According to r²SCAN+rVV10, a Hf atom (in C9H17HfN2; bonded to 2 N and 5 C, and to 3 O of the surface) of the adsorbed product of the step HfCp(NMe2)3 → Hf(C5H5)(NMe2)2* + NMe2* on bare monoclinic HfO2(-111) (coverage 0.76 per nm²) (remark: the product may have lower forms) has a shortest Hf–N bond length of 2.24 Å, a longest Hf–N bond length of 2.25 Å, a shortest Hf–C bond length of 2.53 Å, a longest Hf–C bond length of 2.55 Å, a length of the shortest bond from hafnium to surface oxygen of 2.00 Å and a largest Hf(adsorbate)–O(surface) bond distance of 2.49 Å.
At the r²SCAN+rVV10 level, a Hf atom (in C9H24HfN3; bonded to 3 N, and to 2 N of the surface) of the adsorbed product of the step N-H* + Hf(NEtMe)4 → N-Hf(NEtMe)3* + HNEtMe on α-cristobalite SiO2(101) with 4.9 NH2 per nm² (coverage 0.61 per nm²) (remark: one of several forms of this termination; the surface is metastable, as it has a lower form; the product may have lower forms) shows a shortest Hf–N bond length of 2.04 Å, a longest Hf–N bond length of 2.08 Å, a length of the shortest bond from hafnium to surface nitrogen of 2.11 Å, a largest Hf(adsorbate)–N(surface) bond distance of 2.62 Å and a vertical position with respect to the top non-H surface atom prior to adsorption of 1.5 Å.